DFT results

Task: estimate the HSE06 on r2SCAN geometries result for an O atom (bonded to 3 Ga at 1.85 to 2.02 Å) in amorphous ternary oxide containing indium and gallium in a mole ratio of 2 to 1 (defect-free, quenched sample 3) (remark: such values missed their lab check; a learned potential made the glass).
Answer: ¹⁷O quadrupole coupling C_Q (eQV_zz/h) 4.16 MHz

Task: estimate the LAK on r2SCAN geometries result for an O atom (bonded to 1 In and 3 Zn; 3.43 Å from the defect) at interstitial H (charge -1; as H on metal; nearest metals In at 2.0 Å, In at 2.1 Å, In at 2.8 Å, In at 3.0 Å and Zn at 3.0 Å) in amorphous ternary oxide containing indium and zinc in a mole ratio of 2 to 1 (remark: such values missed their lab check; a learned potential made the glass; usually not the lowest form at this charge; includes a lasting rearrangement of the glass).
Answer: ¹⁷O quadrupole coupling C_Q (eQV_zz/h) 2.26 MHz

Task: estimate the r2SCAN meta-GGA result for an O atom (bonded to 2 In and 1 Ga; 2.39 Å from the defect) at interstitial H (charge -1; as H on metal; nearest metals Ga at 1.8 Å, In at 2.0 Å, In at 2.7 Å, Ga at 3.2 Å and In at 3.4 Å) in amorphous ternary oxide containing indium and gallium in a mole ratio of 1 to 2 (remark: such values missed their lab check; a learned potential made the glass; usually not the lowest form at this charge).
Answer: ¹⁷O quadrupole coupling C_Q (eQV_zz/h) 4.21 MHz and asymmetry parameter of the nuclear quadrupole interaction 0.66

Task: estimate the r2SCAN meta-GGA result for an O atom (bonded to 3 In and 1 Ga; to 2 In and 1 Ga without the defect; 3.63 Å from the defect) at an O vacancy with one H 3.6 Å away (charge -1; as H on metal; the missing O was bonded to 2 In and 1 Ga; the metals nearest to the vacant site are Zn at 1.5 Å, In at 1.9 Å, Zn at 2.1 Å, Zn at 2.6 Å and Ga at 3.0 Å) in InGaZnO4 quenched into the amorphous state at 270 K ps⁻¹ (remark: such values missed their lab check; a learned potential made the glass; metals trap two of the electrons, and in HSE06 such forms are almost never as stable as charge +1; includes a lasting rearrangement of the glass).
Answer: ¹⁷O quadrupole coupling C_Q (eQV_zz/h) 4.27 MHz and asymmetry parameter of the nuclear quadrupole interaction 0.46

Q: What does LAK on r2SCAN geometries give for an O atom (bonded to 1 Ga and 3 Zn; 2.64 Å from the defect) at interstitial H (charge +1; as a hydroxyl; nearest metals Ga at 2.2 Å, Ga at 2.4 Å, Zn at 2.5 Å, Zn at 2.7 Å and Zn at 2.9 Å) in amorphous ternary oxide containing gallium and zinc in a mole ratio of 1 to 2 (remark: such values missed their lab check; a learned potential made the glass)?
A: The ¹⁷O quadrupole coupling C_Q (eQV_zz/h) is -3.02 MHz.

Q: What does LAK on r2SCAN geometries give for an O atom (bonded to 4 Zn; 3.32 Å from the defect) at interstitial H (charge -1; as a hydroxyl; nearest metals Zn at 2.5 Å, Ga at 2.5 Å, Zn at 2.6 Å, Ga at 2.7 Å and Zn at 2.8 Å) in amorphous phase of In-Ga-Zn-O with 1:1:2 cation stoichiometry (remark: such values missed their lab check; a learned potential made the glass; metals trap two of the electrons, and in HSE06 such forms are almost never as stable as charge +1; includes a lasting rearrangement of the glass)?
A: The ¹⁷O quadrupole coupling C_Q (eQV_zz/h) is 2.92 MHz.

Q: What does r2SCAN meta-GGA give for an O atom (bonded to 3 Ga at 1.78 to 2.01 Å) in am-Ga2O3 (defect-free, quenched sample 5) (remark: such values missed their lab check; a learned potential made the glass)?
A: The ¹⁷O quadrupole coupling C_Q (eQV_zz/h) is -4.82 MHz and the asymmetry parameter of the nuclear quadrupole interaction is 0.83.

Task: estimate the HSE06 on r2SCAN geometries result for an O atom (bonded to 1 Ga and 3 Zn; 3.55 Å from the defect) at an O vacancy holding two H (charge +2; as one H on metal and a hydroxyl; the missing O was bonded to 4 Zn; nearest metals Zn at 1.8 Å, Zn at 2.1 Å, Zn at 2.7 Å, Zn at 2.9 Å and Ga at 3.5 Å) in amorphous phase of In-Ga-Zn-O with 1:3:6 cation stoichiometry (remark: such values missed their lab check; a learned potential made the glass).
Answer: ¹⁷O quadrupole coupling C_Q (eQV_zz/h) 1.83 MHz

Task: estimate the r2SCAN meta-GGA result for an O atom (bonded to 1 In, 1 Ga and 1 Zn; 2.91 Å from the defect) at an O vacancy with one H 3.6 Å away (charge -1; as H on metal; the missing O was bonded to 1 Ga and 3 Zn; the metals nearest to the vacant site are Zn at 1.2 Å, Ga at 1.6 Å, Zn at 2.4 Å, Ga at 3.0 Å and Ga at 3.5 Å) in amorphous phase of In-Ga-Zn-O with 1:3:2 cation stoichiometry (remark: such values missed their lab check; a learned potential made the glass; metals trap two of the electrons, and in HSE06 such forms are almost never as stable as charge +1).
Answer: ¹⁷O quadrupole coupling C_Q (eQV_zz/h) 6.29 MHz and asymmetry parameter of the nuclear quadrupole interaction 0.21

Q: What does r2SCAN meta-GGA give for an O atom (bonded to 2 In and 1 Zn; 2.79 Å from the defect) at an O vacancy holding two H (charge 0; as two H on metals; the missing O was bonded to 3 In; nearest metals In at 1.9 Å, In at 2.3 Å, In at 2.4 Å, Zn at 3.2 Å and Zn at 3.3 Å) in amorphous In-Zn oxide (In:Zn = 1:1) (remark: such values missed their lab check; a learned potential made the glass; includes a lasting rearrangement of the glass)?
A: The ¹⁷O quadrupole coupling C_Q (eQV_zz/h) is 5.26 MHz and the asymmetry parameter of the nuclear quadrupole interaction is 0.27.

Q: What does r2SCAN meta-GGA give for an O atom (bonded to 3 Ga at 1.87 to 1.92 Å) (the lower in coupling of 2 such) in amorphous Ga-Zn oxide (Ga:Zn = 5:1) (defect-free, quenched sample 5) (remark: such values missed their lab check; a learned potential made the glass)?
A: The ¹⁷O quadrupole coupling C_Q (eQV_zz/h) is 5.26 MHz and the asymmetry parameter of the nuclear quadrupole interaction is 0.34.

Task: estimate the LAK on r2SCAN geometries result for an O atom (bonded to 2 Ga and 2 Zn; to 2 Ga and 1 Zn without the defect; 2.26 Å from the defect) at an O vacancy with one H 3.0 Å away (charge -1; as H on metal; the missing O was bonded to 2 Ga and 1 Zn; the metals nearest to the vacant site are Zn at 1.8 Å, In at 2.0 Å, In at 2.5 Å, Ga at 3.3 Å and Ga at 3.5 Å) in amorphous phase of In-Ga-Zn-O with 2:3:1 cation stoichiometry (remark: such values missed their lab check; a learned potential made the glass; metals trap two of the electrons, and in HSE06 such forms are almost never as stable as charge +1; includes a lasting rearrangement of the glass).
Answer: ¹⁷O quadrupole coupling C_Q (eQV_zz/h) -1.23 MHz

Task: estimate the HSE06 on r2SCAN geometries result for an O atom (bonded to 3 In and 1 Ga; 2.93 Å from the defect) at an O vacancy with one H 2.9 Å away (charge -1; as H on metal; the missing O was bonded to 1 In, 1 Ga and 2 Zn; the metals nearest to the vacant site are Ga at 1.7 Å, In at 1.9 Å, Zn at 2.2 Å, Zn at 2.3 Å and In at 3.6 Å) in amorphous phase of In-Ga-Zn-O with 3:2:1 cation stoichiometry (remark: such values missed their lab check; a learned potential made the glass; it may ionize in a larger cell; metals trap two of the electrons, and in HSE06 such forms are almost never as stable as charge +1).
Answer: ¹⁷O quadrupole coupling C_Q (eQV_zz/h) 1.38 MHz

Task: estimate the LAK on r2SCAN geometries result for an O atom (neighbours In at 2.10 Å (which has 5 O), Zn at 2.10 Å (4 O), In at 2.11 Å (6 O), In at 2.40 Å (6 O); 3.01 Å from the defect) at an O vacancy holding one H (charge +1; as H on metal; the missing O was bonded to 4 In; nearest metals In at 2.0 Å, In at 2.4 Å, In at 2.5 Å, In at 2.7 Å and Zn at 3.1 Å) in amorphous In-Zn oxide (In:Zn = 5:1) (remark: such values missed their lab check; a learned potential made the glass).
Answer: ¹⁷O quadrupole coupling C_Q (eQV_zz/h) 4.69 MHz and asymmetry parameter of the nuclear quadrupole interaction 0.14

Task: estimate the LAK on r2SCAN geometries result for an O atom (bonded to 1 In and 2 Ga; 3.88 Å from the defect) at an O vacancy holding one H (charge -1; as H on metal; the missing O was bonded to 1 In and 2 Ga; nearest metals Ga at 1.7 Å, In at 1.8 Å, Ga at 2.2 Å, Ga at 3.2 Å and Ga at 3.3 Å) in amorphous ternary oxide containing indium and gallium in a mole ratio of 1 to 5 (remark: such values missed their lab check; a learned potential made the glass; metals trap two of the electrons, and in HSE06 such forms are almost never as stable as charge +1).
Answer: ¹⁷O quadrupole coupling C_Q (eQV_zz/h) 5.59 MHz

Task: estimate the LAK on r2SCAN geometries result for an O atom (bonded to 1 Ga and 3 Zn; 3.36 Å from the defect) at interstitial H (charge -1; as H on metal; nearest metals Zn at 1.6 Å, Ga at 2.6 Å, Zn at 2.7 Å, Zn at 3.0 Å and Ga at 3.0 Å) in amorphous ternary oxide containing gallium and zinc in a mole ratio of 1 to 5 (remark: such values missed their lab check; a learned potential made the glass; usually not the lowest form at this charge; includes a lasting rearrangement of the glass).
Answer: ¹⁷O quadrupole coupling C_Q (eQV_zz/h) 1.34 MHz